DFT results

With r²SCAN, we obtain for Y₃AuO [Cmcm] a net spin moment of 0.00 Bohr magnetons per atom.